Calculated properties

crystal & symmetry & functional & onset of direct absorption at 1 per μm [eV] & calculated onset above band gap [eV] & onset of direct absorption at 10 per μm [eV] & direct absorption at 589 nm [per μm] & efficiency of an ideal solar cell 0.5 μm thick by direct absorption [%] \\
\hline
NpO3 & I4/mcm & r2SCAN shifted to the HSE06 gap & 4.34 & 0.98 & 4.42 & 0.00 & 0.0 \\
triclinic Tl$_{2}$U$_{3}$O$_{8}$(TeO$_{3}$)$_{2}$ & #2 & r2SCAN shifted to the HSE06 gap & 3.99 & 0.18 & 4.45 & 0.00 & 0.0 \\